Simulation summary

ωB97M(2)//PBE0-D3(BJ) run on the gas-phase reaction MoCp(CO)2(NO) → MoCp(CO)(NO) + CO (remark: this method missed its lab check; a ground state's spin is unsure) finished: enthalpy of bond dissociation at 298 K = 210.8 kJ mol⁻¹
PBEsol run on silicon (100)-(2×1) surface with one OH group and one hydrogen atom per dimer and the groups lined up on one side of the row, band of the bend of OH bonded to Si (one mode per cell) at the reacting site before the step O-H* + SiMe3(NMe2) → O-SiMe3* + HNMe2, cell area 1.2 nm² (remark: not checked against measurements; rough, from few k-points) finished: total in-plane IR intensity per cell (both components added) = 110 km/mol
HSE06 on r²SCAN+rVV10 geometries run on antipolar Pbca phase of ZrO2 with Ba substituted on 3.12% of the cation sites and 1.56% of the O sites vacant for charge compensation, on a (111) polar-phase template at +2% epitaxial strain, in its own energetically favored orientation, one Zr31BaO63 quasirandom configuration (remark: not checked against measurements) finished: HOMO energy relative to the polar Pca2_1 film, anion-aligned = -0.04 eV, ΔE_CBM vs polar Pca21 film (anion alignment) = -0.10 eV
B2GP-PLYP-D3(BJ)//ωB97X-D3(BJ) run on dissociative electron attachment to gas-phase ScBr yielding Br⁻ and Sc (remark: not checked against measurements; a ground state's spin is unsure) finished: 0 K thermochemical threshold energy = 0.58 eV
scalar-relativistic LDA run on neutral S atom interacting with a second neutral S atom in vacuum, lowest-energy electronic solution found, classical scattering integral over the repulsive part of the pair potential, energy as ECM (remark: not checked against measurements) finished: cross section for momentum transfer at an energy of 100 eV = 3.13 Å², cross section for momentum transfer at an energy of 300 eV = 1.74 Å², cross section for momentum transfer at an energy of 1000 eV = 0.768 Å², cross section for momentum transfer at an energy of 3000 eV = 0.326 Å²
B2GP-PLYP-D3(BJ)//ωB97X-D3(BJ) run on electron-impact ion-pair formation from gas-phase FeOBr giving FeO⁺ and Br⁻ (remark: not checked against measurements) finished: 0 K thermochemical threshold energy = 8.77 eV
r²SCAN-D4//ωB97X-D3(BJ) run on gaseous Nb(NH2)2⁻, triplet, anion of: diamidoniobium (remark: the singlet is spin-contaminated, so the true gap is probably about twice this) finished: electronic energy of the singlet state with respect to the triplet state = 0.13 eV
r²SCAN+rVV10//rev-vdW-DF2 run on *PH3 → *PH2 + *H over Rh(111) (remark: the same calculation in rev-vdW-DF2 missed its lab check; the saddle is mainly another motion than the bond's breaking; the slab's lower magnetic state isn't used) finished: activation energy (Ea) relative to the adsorbed reactant state = 0.08 eV, energy of the activated complex relative to the reactant in the gas phase = -1.88 eV
PBEsol run on antipolar Pbca phase of Hf0.5Zr0.5O2 with La substituted on 6.25% of the cation sites and 1.56% of the O sites vacant for charge compensation, on a (001) polar-phase template at +2% epitaxial strain, in its own energetically favored orientation, one Hf15Zr15La2O63 quasirandom configuration (remark: not checked against measurements) finished: shortest lattice parameter of the pseudocubic cell = 4.961 Å, intermediate pseudocubic lattice constant = 5.161 Å, largest of the three pseudocubic cell lengths = 5.377 Å
r²SCAN run on gallium monoarsenide (GaAs), gallium-site vacancy (V_Ga), overall spin moment 2 μB when the defect charge is -1, 1 μB when it is -2 (remark: the carrier changes its orbital on the way; such barriers missed their lab check, and real ones can be far lower) finished: electron capture barrier from Marcus theory (initial charge state -1) = 0.65 eV, Marcus activation energy for hole capture by the defect in charge state -2 = 0.23 eV
r²SCAN+rVV10 run on titanium-doped ZrO2, monoclinic P21/c polymorph, 6.25% cation-site doping, on a (111) polar-phase template at -2% epitaxial strain, in its own energetically favored orientation, one Zr30Ti2O64 quasirandom configuration (remark: not checked against measurements; the monoclinic phase is strongly distorted) finished: energy relative to the polar orthorhombic Pca2_1 film = -4.7 meV per formula unit
B3LYP-D4/C-PCM run on solution-phase GeH(SiH3)2-H (in H2O), prior to attack on the bond marked by the dash finished: Ge-H bond distance (bond to the leaving group) = 1.545 Å
rev-vdW-DF2 run on AlFI3* on Al-terminated Al3Ti(110) (remark: this method missed its lab check) finished: ΔE_form (ref. Al(s), HF(g), HI(g), H2(g)) = -6.14 eV
r²SCAN+rVV10 + harmonic transition-state theory on rescaled rev-vdW-DF2 geometries and vibrations run on P diffusion into the Ir(111) surface, 1.7 P atoms/nm², from its most stable site on the surface to that 2.15 to 4.3 Å deep (remark: not checked against measurements; the saddle leads to a state with a displaced host atom) finished: log₁₀ rate constant (s⁻¹) at 200 °C = -46.7, log₁₀ rate constant (s⁻¹) at 300 °C = -36.3, log₁₀ rate constant (s⁻¹) at 400 °C = -29.1
rev-vdW-DF2 run on otherwise H-terminated Ge(110), band of the Ge-H stretch of GeH bonded to four Ge (one mode per cell) at the reacting site after the step GeH3* → GeH* + H2(g) (at two bonded surface atoms (Ge-GeH3 and Ge-H)), cell area 1.4 nm² (remark: the product may have lower forms) finished: harmonic wavenumber = 1938 cm-1
scalar-relativistic r²SCAN run on neutral Se atom interacting with a neutral Nb atom in vacuum, lab energies for Nb on stationary Se, classical scattering off the repulsive wall of the lowest electronic state found (remark: not checked against measurements) finished: cross-section for nuclear stopping at an energy of 218 eV = 500 eV Å², cross-section for nuclear stopping at an energy of 653 eV = 930 eV Å², cross-section for nuclear stopping at an energy of 2176 eV = 1640 eV Å², cross-section for nuclear stopping at an energy of 6529 eV = 2620 eV Å²
r²SCAN with semicore states run on low-density a-InGaZnO4 (ρ = 5.24 g/cm³), O atom (bonded to 2 Ga and 1 Zn at 1.85 to 1.92 Å), defect-free quenched configuration #7 (remark: such values missed their lab check; a learned potential made the glass) finished: C_Q(¹⁷O) = 4.75 MHz
r²SCAN+rVV10 run on silanol-terminated SiO2 (α-cristobalite, (101) face) with 4.9 single ≡Si–OH sites per nm², Hf atom (in Cl2HHfO2; bonded to 2 O and 2 Cl, and to 2 O of the surface) of the adsorbed product of the step O-HfCl3* + H2O2 → O-HfCl2(OOH)* + HCl (earlier: HfCl4 binds at O-H and loses Cl as HCl), θ = 0.61 nm⁻² (remark: the product may have lower forms) finished: shortest Hf–O bond = 2.04 Å, d_max(Hf–O) = 2.26 Å, shortest Hf–Cl bond = 2.35 Å, d_max(Hf–Cl) = 2.41 Å, minimum adsorbate–substrate bond length d(Hf–O) = 1.93 Å, distance from Hf to the farthest surface O atom bonded to it = 2.32 Å
LDA run on layered perovskite Sr3Ti2O7 (Ruddlesden-Popper type) with Ba occupying 4 of the Sr sites in every 2 formula units, lowest arrangement found, stress-free, space group I4/mmm, the ideal Ruddlesden-Popper cell's axes a ≤ b, single domain at 0 K and fixed strain (remark: the same calculation in r2SCAN+rVV10 missed its lab check; functionals disagree on whether it's polar) finished: εr along b between E = −1 and +1 MV/cm = 171, induced polarisation along the b axis at 1 MV/cm = 15.08 μC/cm², energy-storage density W at E = 1 MV/cm (E ∥ b) = 4.64 J/cm³
r²SCAN on HSE06 geometries run on rutile SnO2 in P42/mnm, N on O's site next to a vacancy of O, charge +2, spin 1/2, about C2v symmetry, nucleus: O with 3 Sn at 2.04 to 2.11 Å, 2.85 Å from the atom with the most spin, mean of 4 alike finished: electric quadrupole interaction constant eQV_zz/h of O-17 = 6.25 MHz, Voronoi spin population of the atom = 0.017 electrons
r²SCAN+rVV10 run on non-polar orthorhombic (Pbcn) HfO2 with Sc on 3.12% of the cation sites and Ta on 3.12% of the cation sites, stress-free, one quasi-random Hf30ScTaO64 cell finished: volume per cation = 36.33 Å^3
DD-r²SCAN run on monoclinic gallium sesquioxide, platinum-on-gallium substitution (Pt_Ga), Ga sublattice position coordinated by 6 O atoms, mean separation 2.00 Å, total spin magnetization 1 μB (charge state 0), 0 μB (charge state -1) (remark: a lower electronic state was found; the host also self-traps holes; such barriers missed their lab check, and real ones can be far lower) finished: Marcus activation energy for hole capture by the defect in charge state -1 = 1.68 eV
scalar-relativistic ωB97M-V run on neutral V atom interacting with a neutral Tl atom in vacuum, lowest-energy electronic solution found, classical scattering integral over the repulsive part of the pair potential, energy as ECM (remark: not checked against measurements) finished: cross section for momentum transfer at an energy of 100 eV = 4.82 Å², cross section for momentum transfer at an energy of 300 eV = 2.95 Å², cross section for momentum transfer at an energy of 1000 eV = 1.62 Å², cross section for momentum transfer at an energy of 3000 eV = 0.874 Å²
RPBE on r²SCAN geometries run on cubic elemental tantalum (Ta) in Im-3m, Ru impurity (remark: the same calculation in r2SCAN missed its lab check; this route is in doubt) finished: activation energy for interstitial diffusion at equilibrium, referenced to the most stable site = 4.38 eV